DFT results

Within HSE06 hybrid DFT, trigonal Bi$_{2}$Ca$_{3}$ (#164) (remark: doubtful: it relaxed to a cell whose proportions differ from the given one's by over 8%) is found to have a calculated band gap E$_{g}$ of 1.03 eV.
monoclinic NbTaZr$_{2}$O$_{8}$F$_{2}$ (#3) was studied in TM, where its V/N equals 13.3 Å³/atom.